Calculated properties

When ordered Sc0.5In0.5N (R-3m) is calculated with DFT-PBE, the lowest Γ-point phonon frequency excluding acoustic modes (imaginary reported as negative) is 124.3 cm-1 and the ε∞ (isotropic average) is 9.251.
We ran DFT-PBEsol on Ge7Si (P3m1) (+3% biaxial strain in the (0001) plane, other dimensions held) and found that its lowest Γ-point phonon frequency excluding acoustic modes (imaginary reported as negative) is 48.81 cm-1.
When C1 Hf1 N1 Ti1 (R3m) is calculated with DFT-PBEsol, the in-plane ρ0 × λ (⊥ c) is 9.628 10⁻¹⁶ Ω m² and the out-of-plane (c-axis) ρλ product is 9.301 10⁻¹⁶ Ω m².
We ran LDA+SOC on Hf2 Se3 Te3 Zr1 (P3m1) and found that its calculated band-gap energy is 0.00 eV.
When Pt1 S2 Se2 Sn1 (P3m1) (under uniaxial strain of +2.4% in the [1-100] direction) is calculated with PBE+D3(BJ), the cell volume per atom is 22.0 A^3/atom.
When Zr3TiS8 (Amm2) (at 4.5 GPa) is calculated with optB88-vdW, the cell volume per atom is 19.4 A^3/atom.
When Cu2 Ge1 O2 (C2/c) is calculated with MACE-MPA-0 (machine-learned potential), the lowest Γ-point phonon frequency excluding acoustic modes (imaginary reported as negative) is 39.57 cm-1.
We ran revPBE on Ir1 Na4 O4 (I4/m) and found that its magnetic moment per atom is 0.33 μB/atom.